Ta2HfBaO8 [#164] by DFT (PBEsol) => lowest optical phonon frequency at Γ (imaginary shown as negative) -51.32 cm^-1
Nb4Ta5 [#139] by PET-OMat-S (machine-learned potential) => lowest optical phonon frequency at Γ (imaginary shown as negative) 79.62 cm^-1
Zr4Mg [C2/m] by PET-OMat-S (machine-learned potential) => lowest optical phonon frequency at Γ (imaginary shown as negative) 82.96 cm^-1
Al4InP4Sb [#44] by SOGGA11 => lowest optical phonon frequency at Γ (imaginary shown as negative) 11.83 cm^-1
BiAlKH [#156] by PET-OMat-S (machine-learned potential) => lowest optical phonon frequency at Γ (imaginary shown as negative) 77.77 cm^-1
AuNi5 [#123] by PET-OMat-S (machine-learned potential) => lowest optical phonon frequency at Γ (imaginary shown as negative) 74.78 cm^-1
InNi2ScN [#123] by DFT (PBEsol) => lowest optical phonon frequency at Γ (imaginary shown as negative) -78.70 cm^-1
zinc-blende Si0.5Sn0.5, +0.75% isotropic strain within the (111) plane by DFT (r2SCAN) => lowest optical phonon frequency at Γ (imaginary shown as negative) 343.7 cm^-1
Ag3Cu5 [Cm] by PET-MAD-S 1.6 (machine-learned potential) => lowest optical phonon frequency at Γ (imaginary shown as negative) 56.00 cm^-1
PtCo3Se4S4 [#12] by rVV10 => lowest optical phonon frequency at Γ (imaginary shown as negative) 81.75 cm^-1
ScKFr2Cl6 [#225] by PET-MAD-S 1.6 (machine-learned potential) => lowest optical phonon frequency at Γ (imaginary shown as negative) 30.68 cm^-1
Sn2Ni3Sb [#63] by PET-OMat-S (machine-learned potential) => lowest optical phonon frequency at Γ (imaginary shown as negative) 77.60 cm^-1